Within PBEsol, ZnCd₃Te₃Se [R3m] is found to have a c13 of 30.17 GPa, a c33 of 75.52 GPa, a c44 of 14.02 GPa, a ν_VRH of 0.341, an isotropic aggregate VP of 3.412 km/s and a transverse sound velocity vt of the polycrystalline aggregate of 1.676 km/s. NbCu₂ [Immm] was studied in LAK (remark: doubtful: the k-mesh, or the interpolation on it, may be too coarse), where its density of states within about 0.2 eV of the Fermi energy equals 0.434 states/eV per atom and its average electron speed at the Fermi level equals 4.191 10⁵ m/s. Within vdW-DF2, ordered GaTe₀.₂₅S₀.₇₅ [P3m1] (under biaxial strain of -2.25% in the (0001) plane, other dimensions fixed) is found to have a ΔE vs. the undeformed cell of 8.964 meV atom⁻¹ and an average of the two in-plane principal stresses (tension taken as positive) of -2.377 GPa. Y₂NBi [P4/nmm] (ε_biax = +1% in the (110) plane) was studied in PET-OMAD-S (machine-learned potential) (remark: without LO-TO splitting), where its top zone-centre optical mode equals 496 cm^-1. ZrAgGa₂ [P4/mmm] (pressure: 4.5 GPa) was studied in r²SCAN, where its calculated Eg equals 0.0 eV. In₄AlAs₂NSb₂ [Cm] was studied in PET-OMat-S (machine-learned potential) (remark: doubtful: the cell and its end members may not have kept one structure), where its enthalpy of mixing ΔH_mix from the Cm end members In₄AlAs₃Sb₂ and In₄AlN₃Sb₂ equals 82.00 meV atom⁻¹. NaLiAu₂Pb₂Te₄ [P2] (-1% uniaxial strain parallel to [100]) was studied in r²SCAN (remark: without LO-TO splitting), where its top zone-centre optical mode equals 209 cm^-1. CaLiSb [I4/mmm] was studied in PET-OMAD-S (machine-learned potential), where its bulk modulus B equals 35 GPa.